| Compound | Space group | Case | Functional | Surface energy [J/m2] |
|---|---|---|---|---|
| sodium lanthanum telluride (NaLaTe2) | R-3m | (10-10) surface, 4.0 Å film | r2SCAN | 0.5 |
| TiGeSi | C2/c | (001) surface, 10.8 Å film | PBEsol | 1.9 |
| θ-TaN | P-6m2 | (11-20) surface, 8.8 Å film | PBEsol | 3.5 |
| magnesium cobalt fluoride (MgCoF4) | Cmmm | (010) surface, 9.9 Å film | PBEsol | 0.6 |